* ordered LiAl₀.₇₅Ga₀.₂₅C [P4̄3m, #215]: DFT-PBEsol electron effective mass m* 0.34 m₀
* Ga3Al5Sb8 [Cm]: TPSS electron effective mass m* 0.06 m₀
* ordered Sb₂S₁.₅Se₁.₅ [Pmn2₁, #31], two-dimensional structure, 1-layer: PBE+D3(BJ) electron effective mass m* 0.21 m₀
* Zn3CdTe2Se2 [Cmm2]: optB88-vdW electron effective mass m* 0.07 m₀
* B3 beryllium telluride: PBE+D3(BJ) electron effective mass m* 0.34 m₀
* CsSnI₂Cl [P4/mmm, #123]: revTPSS electron effective mass m* 0.09 m₀
* Sn₂Pb₅GeTe₂Se₆ [Cm, #8]: DFT (LDA) (remark: doubtful) electron effective mass m* 0.18 m₀
* TiBr₄ (titanium(IV) bromide) [C2/c, #15]: r2SCAN+D3(BJ) electron effective mass m* 4.25 m₀